DFT results

compound & space group & system & theory & remark & result \\
\hline
BiSb$_3$Se$_6$ & #160 & - & PBE+D3 & - & formation energy -0.28 eV/atom \\
GeScInSe4 & I-4m2 & - & PBEsol & - & volume 23.5 Å³/atom \\
SnGeO$_4$ & #113 & - & PBEsol & without LO-TO splitting & highest zone-center phonon frequency 781 cm-1 \\
AlInZn$_3$O$_6$ & #160 & - & PBEsol & - & mean electron effective mass 0.23 m_e \\
Co$_3$Ti$_3$SiGe$_2$ & #189 & - & PBE & - & volume 13.5 Å³/atom \\
ZnCdH$_2$F$_2$ & #65 & - & vdW-DF-C09 & doubtful & hole mass (harmonic mean over directions) 0.661 m_e \\
NiPtFe$_2$ & #47 & +3% biaxial strain in the (001) plane & LDA & - & density of states within about 0.2 eV of the Fermi level 0.690 states/eV per atom; mean Fermi velocity 3.795 10⁵ m/s; spin polarisation near the Fermi level -42.21 %; largest spin moment on one atom 2.655 μB; energy relative to the unstrained cell 27.97 meV/atom \\
CdCaAsI & #25 & - & WC & - & theoretical smallest direct gap 1.471 eV \\
lithium nickel oxide (LiNiO$_2$) & #12 & +4.5% biaxial strain in the (100) plane, other dimensions held & PBEsol & - & net magnetic moment 0.25 μB/atom \\
umangite (Cu$_3$Se$_2$) & - & +2.25% biaxial strain in the (001) plane & PBEsol & - & strain normal to the (001) plane -2.739 % \\
Al$_5$P$_3$As$_2$ & #160 & -1% uniaxial strain along [0001] & HSEsol & - & theoretical smallest direct gap 2.837 eV \\
NbMoN2 & P-6m2 & +6.75% shear strain between [0001] and [1-100] & PBE & - & density of states within about 0.2 eV of the Fermi level 0.418 states/eV per atom; energy relative to the unstrained cell 37.85 meV/atom; shear stress 16.97 GPa \\
SnSi$_6$C$_7$ & #160 & +3% biaxial strain in the (0001) plane & r²SCAN & - & theoretical smallest direct gap 2.834 eV \\
SnWO5 & Pm & - & PBE & doubtful & mean electron effective mass 0.53 m_e \\
zinc-blende AlP & F-43m & +1% biaxial strain in the (001) plane & PET-OMat-S (machine-learned potential) & - & energy relative to the unstrained cell 1.592 meV/atom; mean in-plane stress, positive in tension 1.223 GPa \\
cesium sodium yttrium chloride (Cs$_2$NaYCl$_6$) & #225 & at 0.5 GPa & r²SCAN & - & theoretical smallest direct gap 5.648 eV \\
SnWS4 & Imma & - & MACE-MPA-0 (machine-learned potential) & - & formation energy -0.41 eV/atom \\
Al$_4$Cu$_2$NiAg & #47 & +4.5% biaxial strain in the (001) plane & PET-OMat-S (machine-learned potential) & - & volume 13.8 Å³/atom \\
TaPb$_2$YO$_6$ & #38 & +4.5% uniaxial strain along [010] & PET-OMAD-S (machine-learned potential) & - & volume 15.7 Å³/atom \\
SrHf3O6 & P4/mmm & on the lattice of SrTi3O6 & r²SCAN & - & density of states within about 0.2 eV of the Fermi level 0.483 states/eV per atom \\
HZO (HfZrO$_4$) & #7 & - & GW (G₀W₀@PBEsol) & - & theoretical smallest direct gap 5.893 eV \\
InAuSe$_2$ & #156 & - & PBE & doubtful & lattice constant c 7.186 Å \\
In5Sn & C2/m & -0.75% biaxial strain in the (010) plane & PBE & - & volume 27.9 Å³/atom \\
PbMg$_2$PBr$_3$ & #123 & - & PET-OMAD-S (machine-learned potential) & - & formation energy -0.90 eV/atom \\